Simulation summary

## diamond cubic Si, interstitial titanium (Ti_{i}), charge +2, spin 1, about C3v symmetry, nucleus: Si with 4 Si at 2.35 to 2.42 Å and 1 Ti at 2.81 Å, 2.81 Å from the atom with the most spin, mean of 3 alike
r²SCAN on HSE06 geometries results
remark: the isotropic part lacks core polarization
isotropic hyperfine constant a(²⁹Si): -5.83 MHz
b(²⁹Si) (A∥ = a + 2b): -5.57 MHz